Computed values

Within rMS-RPBEl, trigonal Ta2Mo4C3N3 in P3m1, no. 156 is found to have an electronic density of states near the Fermi level (within about 0.4 eV) of 0.386 states/eV per atom.
Within GGA-PBEsol, tetragonal NbMoV2C2 in P4mm, no. 99 is found to have an electronic density of states near the Fermi level (within about 0.4 eV) of 0.606 states/eV per atom and a Γ-point frequency of the computational cell's topmost phonon branch of 720.8 cm^-1.